Calculated properties

Task: estimate the transition-state theory on r2SCAN+rVV10 result for the reaction O-[C6H15Si]* + MoCl5 → O-MoCl4* + [C6H15Si]Cl at a full inhibitor layer of butyl(dimethylamino)dimethylsilane (bound by SiMe2(nBu)(NMe2) + H* → SiC6H15* + C2H7N; 2.1 per nm²), less one molecule per cell, on non-crystalline SiO2 with 4.1 surface OH groups per square nanometer (cell footprint 1.45 nm², gas pressure set to 10 Pa) (remark: not checked against measurements; one patch of a glass that a learned potential made; the slab has a lower form; with estimated vibrations).
Answer: base-10 logarithm of the Arrhenius A factor for reaction from the adsorbed precursor state in s⁻¹ at 400 °C 11.6 and log10 of the first-order rate constant for reaction of the adsorbed species, in s⁻¹, at 400 °C -3.2